1. Ge(111) surface with each topmost Ge atom bonded to one H atom, etch step (*Ge)3GeH + HBr(g) → (*Ge)2GeHBr + *GeH (HBr breaking the Ge-Ge back bond), simulation cell of 1.25 nm²: transition-state theory on HSE06-D3(BJ)//r2SCAN+rVV10 (remark: r2SCAN+rVV10 missed its lab check on barriers) log10 of the rate of crossing the barrier in s⁻¹ (from the gas at 1 Torr, per free site, 25 °C) -21.3, log10 of the rate of crossing the barrier in s⁻¹ (from the gas at 1 Torr, per free site, 250 °C) -10.8, log10 of the rate of crossing the barrier in s⁻¹ (from the gas at 1 Torr, per free site, 600 °C) -5.0, log10 of the rate constant of crossing the barrier in s⁻¹ (from the adsorbed state, 25 °C) -15.3, log10 of the rate constant of crossing the barrier in s⁻¹ (from the adsorbed state, 250 °C) -3.4
2. K–Ag pair (neutral atoms, isolated), lowest electronic state found, relative to the separated-atom limit: scalar-relativistic LDA (remark: not checked against measurements) interaction energy (2 Å apart) 0.315 eV, interaction energy (2.2 Å apart) -0.974 eV, interaction energy (2.4 Å apart) -1.619 eV
3. Co(CO)3 + N2O → CoO(CO)3 + N2 (O transfer, gas phase): ωB97X-D3(BJ) Hirshfeld charge on the Co in the first reactant 0.06 e, N-O distance (reacting bond in the second reactant) 1.18 Å, N-O Mayer bond order (reacting bond in the second reactant) 1.74, Hirshfeld charge on the N at the reaction site in the second reactant 0.22 e
4. amorphous ternary oxide containing indium and zinc in a mole ratio of 5 to 1, O atom (neighbours Zn at 1.96 Å (which has 4 O), In at 2.14 Å (5 O), In at 2.20 Å (5 O), In at 2.30 Å (4 O); 4.06 Å from the defect) at an O vacancy (charge +1; the missing O was bonded to 3 In; nearest metals In at 2.3 Å, In at 2.4 Å, In at 2.8 Å, In at 3.0 Å and In at 3.2 Å): HSE06 on r2SCAN geometries (remark: not checked against measurements; a learned potential made the glass; it may ionize in a larger cell; this form is never the stable one in HSE06) isotropic ¹⁷O hyperfine coupling -68.6 MHz, principal ¹⁷O hyperfine value (smallest in size) -60.7 MHz, principal ¹⁷O hyperfine value (middle in size) -61.2 MHz, principal ¹⁷O hyperfine value (largest in size) -83.8 MHz
5. tetragonal germanium dioxide, manganese-on-germanium substitution, ground-state configuration in each charge state: DD-r2SCAN (remark: not checked against measurements) transition level above valence band (0/-1) 3.06 eV, pressure coefficient of the transition level's height above the valence band (0/-1) 36 meV/GPa, pressure coefficient of the transition level's depth below the conduction band (0/-1) 16 meV/GPa
6. gas-phase reaction Sn(NEtMe)2 → SnH(NEtMe) + MeN=CHMe: PBE0-D3(BJ) (remark: not checked against measurements) reaction enthalpy at 298 K 114.3 kJ/mol, reaction entropy at 298 K and 1 bar 187 J/(mol K)
7. CO2 adsorbed on Ni-terminated δ-Ni2Si(100) (axes b < a < c): optB88-vdW//rev-vdW-DF2 (remark: the same calculation in rev-vdW-DF2 missed its lab check) adsorption energy (negative if bound) -0.38 eV, formation energy (against H2O(g), CH4(g) and H2(g)) 1.49 eV
8. ReGe2 (C2/m, #12), r2SCAN-relaxed structure, b < c < a: r2SCAN + Boltzmann transport with a constant mean free path (remark: this method missed its lab check; the bands' parts of the mean Hall coefficient nearly cancel, so unequal scattering could change even its sign; so anisotropic that a polycrystal's value can lie far from the mean) apparent carrier density from the size of the mean Hall coefficient at 295 K 2.01 ×10²² cm⁻³, Hall mobility at 295 K per nm of mean free path 0.836 cm²/(V s)
9. polar orthorhombic (Pca21) ZrO2 with Ga on 3.12% of the cation sites, Sc on 3.12% of the cation sites and compensating vacancies on 1.56% of the O sites, stress-free, one quasi-random Zr30GaScO63 cell: r²SCAN (remark: not checked against measurements) lattice constant a 5.274 Å, lattice constant b 5.066 Å, lattice constant c 5.098 Å
10. H-passivated Si(110) surface with one H bonded to each top-layer Si, band of the symmetric Hf-Cl stretch of Cl bonded to Hf (one mode per cell) at the reacting site after the step Si-H* + HfCl4 → Si-HfCl3* + HCl, in-plane cell area of 1.3 nm²: PBEsol (remark: not checked against measurements; the product may have lower forms) infrared intensity (per cell, field normal to the surface) 12 km/mol
11. gallium phosphide, yttrium-on-gallium substitution, neutral charge state: r2SCAN + T-matrix (remark: not checked against measurements) resonant phonon-scattering frequency 1.8 THz
12. gaseous SeMeCl, name: chloro(methyl)selenium: binary-encounter-Bethe (BEB) theory on Hartree-Fock orbitals with an ωB97M-V threshold (remark: not checked against measurements) electron-impact ionization rate coefficient (Maxwellian electrons, kT = 2 eV) 4.1e-16 m³/s, electron-impact ionization rate coefficient (Maxwellian electrons, kT = 3 eV) 2.8e-15 m³/s, electron-impact ionization rate coefficient (Maxwellian electrons, kT = 5 eV) 1.6e-14 m³/s, electron-impact ionization rate coefficient (Maxwellian electrons, kT = 10 eV) 7.8e-14 m³/s